First-principles data

compound  system  theory  remark  Bader electrons gained by the electrode from the defect  minimum bond length at the C atom (C–Ti bond) [Å]  q_B(C), the net Bader charge [e]
interstitial C in a heterostructure of monoclinic HfO2(010) between TiN(001) electrodes  interface 1, 2.1 Å from the electrode's surface plane, 9.4×10¹³ /cm²  r2SCAN  one site in one model; the defect moves or rebonds away from this site; includes another atom's leaving its site  -1.58  1.95  -1.79